First-principles data

[r2SCAN] CsTaN₂ in I4̄2d: total magnetic moment per atom = 0.00 μB per atom
[r2SCAN+rVV10] MgHfS3 in R-3: total magnetic moment per atom = 0.00 μB per atom
[r2SCAN] TaIrPtAu in I4̄m2: total magnetic moment per atom = 0.00 μB per atom
[rev-vdW-DF2] PbSb₄Te₇ in P3̄m1: total magnetic moment per atom = 0.00 μB per atom
[optB86b-vdW] Y2Te3 in P42/mmc: total magnetic moment per atom = 0.00 μB per atom
[r2SCAN] BeSiN₂ in Pmc2₁: total magnetic moment per atom = 0.00 μB per atom
[r2SCAN+rVV10] K₂Cu₃Se₃ in C2/m: total magnetic moment per atom = 0.00 μB per atom
[r2SCAN+rVV10] As2Se3 in Pnma: total magnetic moment per atom = 0.00 μB per atom
[r2SCAN] Li2TiPdAg10B4 in P3m1: total magnetic moment per atom = 0.00 μB per atom
[HSEsol] Ir₂Pt₃P₁₀ in P2₁/c: total magnetic moment per atom = 0.00 μB per atom
[r2SCAN+U] Cu3ScO6 in Cmmm: total magnetic moment per atom = 0.00 μB per atom
[r2SCAN+rVV10] LaO(O₂) in C2/m: total magnetic moment per atom = 0.00 μB per atom